DFT results

PdTl2Br6 in Fm-3m by GGA-PBEsol => polycrystalline shear modulus in the Voigt-Reuss-Hill approximation 8.30 GPa, Young's modulus (Voigt–Reuss–Hill average) 22.03 GPa, elastic tensor component C11 28.44 GPa, elastic tensor component C12 17.59 GPa, elastic tensor component C44 11.04 GPa
GaAuZr in F-43m, No. 216 by GGA-PBEsol => polycrystalline shear modulus in the Voigt-Reuss-Hill approximation 52.70 GPa, Young's modulus (Voigt–Reuss–Hill average) 139.4 GPa, elastic tensor component C11 180.7 GPa, elastic tensor component C12 105.8 GPa, elastic tensor component C44 66.23 GPa
Ga3In3S3TeSe2 in P31m, No. 157 by rVV10 => polycrystalline shear modulus in the Voigt-Reuss-Hill approximation 14.76 GPa, Young's modulus (Voigt–Reuss–Hill average) 37.87 GPa, Γ-point frequency of the computational cell's topmost phonon branch 269.3 1/cm, energy relative to the composition-weighted average of InGaSSe and InGaSTe in their P3m1 forms 0.058 meV per atom, ν_VRH 0.283
RbCsH2I4 in I422, No. 97 by PET-MAD-S 1.6 (machine-learned potential) => polycrystalline shear modulus in the Voigt-Reuss-Hill approximation 5.38 GPa, Young's modulus (Voigt–Reuss–Hill average) 13.50 GPa, elastic tensor component C11 18.01 GPa, elastic tensor component C12 8.22 GPa, elastic tensor component C13 5.72 GPa, elastic tensor component C33 11.06 GPa
Pb4C3Ge in I-42m by PET-MAD-S 1.6 (machine-learned potential) => polycrystalline shear modulus in the Voigt-Reuss-Hill approximation 36.27 GPa, Young's modulus (Voigt–Reuss–Hill average) 92.51 GPa, elastic tensor component C11 102.2 GPa, elastic tensor component C12 51.49 GPa, elastic tensor component C13 52.79 GPa, elastic tensor component C33 99.43 GPa
pyrite-type platinum diphosphide by GGA-PBEsol => polycrystalline shear modulus in the Voigt-Reuss-Hill approximation 125.2 GPa, Young's modulus (Voigt–Reuss–Hill average) 310.0 GPa, elastic tensor component C11 430.9 GPa, elastic tensor component C12 79.83 GPa, elastic tensor component C44 99.65 GPa
CuIn2Pd5 in I4/mmm, No. 139 by SevenNet-0 (machine-learned potential) => polycrystalline shear modulus in the Voigt-Reuss-Hill approximation 35.30 GPa, Young's modulus (Voigt–Reuss–Hill average) 97.55 GPa, elastic tensor component C11 184.4 GPa, elastic tensor component C12 102.8 GPa, elastic tensor component C13 125.5 GPa, elastic tensor component C33 161.1 GPa
Al9RhMo2 in P312, No. 149 by PET-MAD-S 1.6 (machine-learned potential) => polycrystalline shear modulus in the Voigt-Reuss-Hill approximation 73.11 GPa, Young's modulus (Voigt–Reuss–Hill average) 182.2 GPa, elastic tensor component C11 190.2 GPa, elastic tensor component C12 79.13 GPa, elastic tensor component C13 70.13 GPa, elastic tensor component C33 264.1 GPa
Ir2MoTa in I-4m2, No. 119 by MACE-MPA-0 (machine-learned potential) => polycrystalline shear modulus in the Voigt-Reuss-Hill approximation 103.8 GPa, Young's modulus (Voigt–Reuss–Hill average) 277.0 GPa, elastic tensor component C11 372.8 GPa, elastic tensor component C12 248.5 GPa, elastic tensor component C13 217.8 GPa, elastic tensor component C33 396.0 GPa
CdCa4SrS6 in C2/m, No. 12 by PET-OMAD-S (machine-learned potential) => polycrystalline shear modulus in the Voigt-Reuss-Hill approximation 34.79 GPa, Young's modulus (Voigt–Reuss–Hill average) 87.45 GPa, ν_VRH 0.257, longitudinal acoustic velocity (polycrystalline average) 5.604 km/s, polycrystalline shear wave velocity 3.207 km/s, θD from elastic constants 375.1 K
SrZrCu2Zn2 in P-3m1 by PET-OMAD-S (machine-learned potential) => polycrystalline shear modulus in the Voigt-Reuss-Hill approximation 27.28 GPa, Young's modulus (Voigt–Reuss–Hill average) 71.63 GPa, elastic tensor component C11 133.6 GPa, elastic tensor component C12 52.93 GPa, elastic tensor component C13 30.33 GPa, elastic tensor component C33 94.02 GPa
SnGe8Si3 in P3m1, No. 156 by GFN1-xTB (tight binding) => polycrystalline shear modulus in the Voigt-Reuss-Hill approximation 27.79 GPa, Young's modulus (Voigt–Reuss–Hill average) 73.52 GPa, elastic tensor component C11 106.5 GPa, elastic tensor component C12 54.04 GPa, elastic tensor component C13 42.74 GPa, elastic tensor component C33 130.5 GPa